First-principles data

Calculations on the reaction O-[C3H9Si]* + WCl5 → O-WCl4* + [C3H9Si]Cl at a full inhibitor layer of (dimethylamino)trimethylsilane (bound by SiMe3(NMe2) + H* → SiC3H9* + C2H7N; 2.7 per nm²), less one molecule per cell, on amorphous Al2O3 with 7.2 OH per nm² (1.11 nm² cell, gas at 10 Pa) with transition-state theory on HSE06-D3(BJ)//r2SCAN+rVV10 (remark: not checked against measurements; one patch of a glass that a learned potential made; the slab has a lower form; with estimated vibrations) yield a log10[k(400 °C)/s⁻¹] for the adsorbed precursor state reacting of 1.1. Calculations on the cleavage of the Si–Si bond in the Si cluster model Si(SiH3)2F-SiH3 by aqueous OH⁻ (microsolvated by 3 extra waters, 1 mol/L etchant, associative route) with DLPNO-CCSD(T)/CBS//B3LYP-D4 plus ωB97M-V/SMD solvation (remark: this method missed its lab check) yield a reactant-complex free energy at 25 °C, referenced to the free reactants of 24.9 kJ mol⁻¹, a G(first intermediate, adduct) − G(separated reactants) at 25 °C of -4.5 kJ mol⁻¹, a ΔG of the second intermediate vs. separated reactants (bond broken, new group bound to the center, 25 °C) of 11.4 kJ mol⁻¹, a G(TS3, H transfer) − G(isolated reactants) at 25 °C of 17.3 kJ mol⁻¹ and a Gibbs free energy change from the separated reactants to the product complex at 25 °C of -102.6 kJ mol⁻¹.